Crystal	Case	Theory	Remark	Result
interstitial H in amorphous In-Ga-Zn oxide (In:Ga:Zn = 1:4:1)	mean over sites	DD-PBE0 + transition-state theory with r2SCAN prefactors	a learned potential made the glass; not checked against measurements; in r2SCAN it would probably ionise first at some sites; a larger cell would probably lower r2SCAN's barrier at some sites	common logarithm of the jump frequency in s⁻¹, lowest-barrier step from H on a metal to a hydroxyl group, charge -1, 100 °C -3.4; common logarithm of the jump frequency in s⁻¹, lowest-barrier step from H on a metal to a hydroxyl group, charge -1, 250 °C 1.4
an O vacancy holding one H in amorphous InGaZnO4	mean over sites	HISS + transition-state theory with r2SCAN prefactors	a learned potential made the glass; not checked against measurements; in r2SCAN it would probably ionise first at some sites	log10(rate/s⁻¹) at T = 100 °C, metal-bound H hopping to another metal by the lowest-barrier path, charge +1 -12.9; log10(rate/s⁻¹) at T = 250 °C, metal-bound H hopping to another metal by the lowest-barrier path, charge +1 -5.4; log10(rate/s⁻¹) at T = 400 °C, metal-bound H hopping to another metal by the lowest-barrier path, charge +1 -1.3